Simulation summary

formula & symmetry & system & experiment & method & calculated E$_{g}$ [eV] \\
\hline
Sc$_{2}$Ni$_{2}$Sn(100) surface & P4/mbm, #127 & 3.6-Å-thick slab & - & PBE & 0.00 \\
ZrO2 & P42/nmc & (100) surface, 5.4 Å film & bulk ZrO2 (tetragonal, P42/nmc): band gap 5.8 eV & HSE06@PBE & 4.49 \\
Mo2SSe3 & P2/m & - & - & HSE06@PBE & 1.12 \\
ordered HfSTe$_{0.25}$Se$_{0.75}$ & - & two-dimensional crystal & - & RPBE & 0.36 \\
CsRbSnI$_{6}$ & F-43m, #216 & - & - & r2SCANh & 0.72 \\
ordered In$_{0.4}$Al$_{0.6}$P$_{0.8}$As$_{0.2}$ & R3m, #160 & - & - & PBEsol & 1.27 \\
Ti$_{2}$MnFe$_{9}$N$_{3}$ & P-3m1, #164 & - & - & LDA & 0.00 \\
ordered Ge$_{0.5}$Si$_{0.5}$O$_{2}$(100) surface & P-42$_{1}$m, #113 & 4.3-Å-thick slab & - & HSE06@PBE & 5.01 \\